{"compound": "SnZn₂K₂Rb₂Si", "space_group": "Amm2, no. 38", "method": "vdW-DF-cx", "remark": "doubtful: it includes the strain energy of another functional's geometry", "ΔE_f [eV atom⁻¹]": -0.13}
{"compound": "R-13", "space_group": "Cmc2₁, no. 36", "method": "DFT-LDA", "remark": "doubtful: it includes the strain energy of another functional's geometry", "ΔE_f [eV atom⁻¹]": -1.61}
{"compound": "WMnP₂", "space_group": "P6₃/mmc, no. 194", "method": "HSE06 hybrid DFT", "remark": "doubtful", "ΔE_f [eV atom⁻¹]": -0.44}
{"compound": "Mg3AuAg2", "space_group": "P4/mmm", "method": "DFT (PBEsol)", "ΔE_f [eV atom⁻¹]": -0.37}
{"compound": "dipotassium hexafluorostannate", "space_group": "Fm3̄m, no. 225", "method": "r2SCAN meta-GGA", "ΔE_f [eV atom⁻¹]": -2.94}
{"compound": "Ge4S3Te", "space_group": "C2/c", "method": "r2SCAN meta-GGA", "remark": "doubtful: it includes the strain energy of another functional's geometry", "ΔE_f [eV atom⁻¹]": -0.09}
{"compound": "Ga₃Fe₄Si", "space_group": "Im3̄m, no. 229", "method": "r2SCAN meta-GGA", "ΔE_f [eV atom⁻¹]": 0.08}
{"compound": "In₂TaTi₃C₂", "space_group": "P3m1, no. 156", "method": "r2SCAN meta-GGA", "ΔE_f [eV atom⁻¹]": -0.77}